DFT results

Calculations on decohesion between adjacent (101) planes in TaAl3 (I4/mmm) (Strukturbericht D0_22) with DFT (r2SCAN) (remark: this method missed its lab check; r2SCAN probably overstates the clean faces' magnetism; leaves out plastic flow and lattice trapping) yield an ideally brittle (Griffith) mode I toughness, minimised over crack front orientation of 1.06 MPa m^0.5 and a Griffith K_Ic for the toughest crack-front direction of 1.07 MPa m^0.5.